DFT results

Task: estimate the r2SCAN on r2SCAN+rVV10 geometries result for a surface Al atom (bonded to 3 O, and to N of the adsorbate; 0.6 Å above the adsorbate-free surface's top heavy atom; one of 2 alike) beside reacted SiMe2(NMe2)2 (split into C4H12NSi (on Al and O) and C2H6N (on Al)) on clean (0001) face of Al2O3 in the alpha phase (surface coverage 0.73 nm⁻²) (remark: other products may be lower).
Answer: Bader charge of Al (ground state) 2.46 e, Bader charge of Al (with the core hole, counting its charge) 2.91 e and range of the initial-state Al 2p3/2 shifts over the like atoms (highest less lowest) 0.19 eV

Q: What does DFT-r2SCAN give for Hf interstitial in a-Ti37Al27C36 (initially placed in the largest voids and relaxed, averaged over sites) (remark: not checked against measurements; a learned potential made the glass)?
A: The solution energy (against bulk Hf) is -0.37 eV.

Q: What does DFT-r2SCAN give for As on Si's site at the stacking fault on (001) in TiSi2 (Fddd) (R = 1/4[110], b < a < c setting) (remark: not checked against measurements)?
A: The segregation energy (on the site nearest the fault plane, negative if bound) is -0.089 eV.

Q: What does PBEsol on rescaled r2SCAN geometries (VASP) give for S on Si's site at the extrinsic stacking fault on (111) in Si (Fd-3m) (charge state 0) (remark: not checked against measurements)?
A: The segregation energy (on the site nearest the fault plane, negative if bound) is -0.070 eV and the segregation energy (on the lowest site near the fault, negative if bound) is -0.094 eV.

Q: What does ωB97M-V//ωB97X-D3(BJ) give for gaseous Ir(CO) (name: carbonyliridium)?
A: The Ir 5d share of the extra electron's orbital in the relaxed anion is 99 % and the root-mean-square radius of the extra electron's orbital in the relaxed anion is 1.1 Å.

Q: What does r2SCAN ΔSCF give for oxygen at an interstitial site in zinc-blende SiGe (an ordered alloy, charge 0, atom: Ge with 4 Si at 2.35 to 2.41 Å and 1 O at 2.88 Å, 2.9 Å from the defect) (remark: such values missed their lab check; one k-point can split like atoms by about 0.3 eV)?
A: The initial-state part of the Ge 2p shift (relative to the perfect crystal) is -0.18 eV and the final-state (screening) part of the Ge 2p shift (relative to the perfect crystal) is -0.03 eV.

Task: estimate the rev-vdW-DF2 on r2SCAN+rVV10 geometries result for one NH3 molecule in a-SiO2 after densification (remark: not checked against measurements; the glass is a bond-switching model).
Answer: solution energy at the lowest site (from the free gas, negative if bound, median over 5 cells) -0.50 eV

Task: estimate the DFT-r2SCAN result for an O atom (bonded to 2 Ga and 1 Zn at 1.79 to 2.11 Å) in a-In–Ga–Zn–O with cation ratio In:Ga:Zn = 1:1:2 (defect-free quenched configuration #6) (remark: such values missed their lab check; a learned potential made the glass).
Answer: quadrupole coupling C_Q of ¹⁷O -6.22 MHz and field-gradient asymmetry η 0.46

Q: What does rev-vdW-DF2 give for SiHN(CH3)2* → SiN(CH3)2* + H* on the Si-terminated TaSi2(10-12) surface (remark: this method missed its lab check)?
A: The activation barrier from the adsorbed reactant is 0.20 eV.

Q: What does DFT-HSE06 give for wurtzite GaN with Sr on 12.5% of the cation sites and Sn on 12.5% of the cation sites (stress-free, one quasi-random Ga36Sr6Sn6N48 cell) (remark: the same calculation in r2SCAN+rVV10 missed its lab check)?
A: The optical permittivity perpendicular to c is 5.55 and the optical permittivity along c is 5.63.

Task: estimate the HSE06 + Boltzmann transport with a constant relaxation time result for RhZn13 (C2/m) (r²SCAN geometry, cell setting with c < b < a) (remark: the same calculation in r2SCAN missed its lab check on Hall coefficients for a constant mean free path; a component's sign depends on the scattering that is assumed).
Answer: ordinary weak-field Hall coefficient at 295 K (negative if electron-like) (averaged over directions) 1.72 ×10⁻¹⁰ m³/C

Q: What does transition-state theory on optB88-vdW//r2SCAN+rVV10 give for the reaction [C2H6N]* + Ru(PhEt)(Et-chd) → [C2H6N]Ru(PhEt)* + Et-chd (Ru(PhEt)(Et-chd) = (1-ethyl-1,4-cyclohexadiene)(ethylbenzene)ruthenium) at a full inhibitor layer of bis(dimethylamino)dimethylsilane (bound by SiMe2(NMe2)2 → SiC4H12N* + C2H6N*; 1.1 per nm²) on bare TiN(100) (1.78 nm² cell, gas at 10 Pa) (remark: not checked against measurements; from a constrained structure, not a true saddle; its electronic state is in doubt; with estimated vibrations)?
A: The log10 of the rate constant of the reaction from the adsorbed state in s⁻¹ (250 °C) is -15.0.

Task: estimate the RPBE//rev-vdW-DF2 result for scission of surface-bound CH2CNCH2 into surface-bound CH2N and CH2C on the Al termination of θ-CuAl2(001) (remark: not checked against measurements; the surface itself rearranges).
Answer: reaction energy (each species adsorbed separately) 0.00 eV

Task: estimate the DD-PBE0 on HSE06 geometries result for lithium at an interstitial site in baddeleyite-type HfO2 (charge 0, spin 1/2, about C1 symmetry, nucleus: Hf with 7 O at 2.05 to 2.26 Å, 5.62 Å from the atom with the most spin) (remark: hardly checked against measurements for such a metal; this charge is never the stable one; the orbital term is left out, and may be large; the isotropic part lacks core polarization).
Answer: isotropic ¹⁷⁷Hf hyperfine coupling a 17.4 MHz and axial ¹⁷⁷Hf hyperfine coupling b (A∥ = a + 2b) -0.43 MHz

Task: estimate the r2SCAN ΔSCF result for a Zn atom (neighbours O at 1.96, 1.96, 1.97 and 2.03 Å; nearest metal Zn at 2.87 Å) in a-In–Ga–Zn–O with cation ratio In:Ga:Zn = 1:1:4 (defect-free quenched configuration #3) (remark: not checked against measurements; a learned potential made the glass).
Answer: core-level Zn 2p binding-energy shift (relative to its element's mean in the defect-free film) -0.03 eV

Task: estimate the HSE06-D3(BJ)//r2SCAN+rVV10 result for the reaction SiH4(g) → SiH3* + H* (dissociative adsorption; SiH3 goes to the Al adatom and H to the Al rest atom) at an adatom and the nearest rest atom (bare Al and bare Al) on AlN(0001)-2x2 (clean, with Al adatoms) (1.00 nm² surface cell) (remark: r2SCAN+rVV10 missed its lab check on barriers; other bonds change too).
Answer: activation barrier (from an intermediate) 0.43 eV and transition-state energy (relative to the separated reactants) -0.57 eV

Task: estimate the PBEsol on r2SCAN+rVV10 geometries result for an isolated slab with 5 metal-atom layers built from bulk P21/c ZrO2 in the (111) orientation (adsorbate density 4 H2O/49 Å² on each face) (remark: not checked against measurements; sensitive to the arrangement of H).
Answer: magnitude of the difference between its faces' vacuum levels 0.00 eV

Task: estimate the DFT-r2SCAN result for B-substituted wurtzite AlN (6.25% cation-site substitution) (σ = 0, Al45B3N48 SQS (one configuration), homogeneous P reversal, wurtzite → h-BN-like → inverted wurtzite).
Answer: spontaneous polarization (half the charge switched along c) 137.9 μC/cm²

Q: What does DFT-r2SCAN give for a Zn atom (bonded to 4 O; 3.88 Å from the defect) at an O vacancy (charge +2; the missing O was bonded to 3 In and 1 Zn; nearest metals In at 2.0 Å, In at 2.2 Å, In at 2.6 Å, Zn at 2.8 Å and Zn at 2.9 Å) in amorphous InZnO_x (In/Zn = 1/3) (remark: such values missed their lab check; a learned potential made the glass; includes a lasting rearrangement of the glass; the sign means little, as η is near 1)?
A: The quadrupole coupling C_Q of ⁶⁷Zn is 10.7 MHz and the field-gradient asymmetry η is 0.93.

Task: estimate the optB88-vdW//rev-vdW-DF2 result for the dissociation step *COH → *OH + *C on the (10-11) facet of Ru (remark: not checked against measurements).
Answer: reaction energy (each species adsorbed separately) -0.73 eV

Task: estimate the PBE0-D3(BJ)//ωB97X-D3(BJ) result for the gas-phase dissociative electron attachment e⁻ + Ti(NMe2)2(OH) → Ti(NMe2)2 + OH⁻ (remark: not checked against measurements).
Answer: thermochemical threshold energy at 0 K 3.52 eV

Task: estimate the RPBE on rescaled r2SCAN geometries result for a free-standing 1.89 nm thick (111) film of Al3Sc (Pm-3m) (8 atomic layers, with 3.5 H atoms/nm² adsorbed in an ordered layer on the top face, 300 K, current along [10-1]) (remark: not checked against measurements).
Answer: ballistic conductance per width (Fermi level shifted by -0.2 eV) 9.88 G₀/nm, ballistic conductance per width (Fermi level shifted by -0.1 eV) 8.92 G₀/nm, ballistic conductance per width (Fermi level shifted by +0.1 eV) 8.88 G₀/nm and ballistic conductance per width (Fermi level shifted by +0.2 eV) 8.76 G₀/nm

Task: estimate the DFT-r2SCAN result for an In atom (bonded to 5 O; 2.79 Å from the defect) at interstitial H (charge -1; as H on metal; nearest metals Zn at 1.8 Å, In at 1.9 Å, In at 2.8 Å, Ga at 2.8 Å and In at 3.1 Å) in amorphous InGaZnO4 with a low mass density of 5.24 g cm⁻³ (remark: not checked against measurements; a learned potential made the glass; usually not the lowest form at this charge; without the cell's charged background, about 0.2 eV higher per unit of positive charge; with the core hole its sign may differ).
Answer: initial-state In 1s binding-energy shift (relative to its element's mean in the defect-free film) 0.02 eV and initial-state In 1s binding-energy shift (relative to the same atom without the defect) 0.04 eV

Task: estimate the ωB97M(2)//PBE0-D3(BJ) result for the gas-phase reaction SiH3(OPh) → SiH3 + OPh (remark: not checked against measurements).
Answer: bond dissociation enthalpy at 298 K 391.9 kJ/mol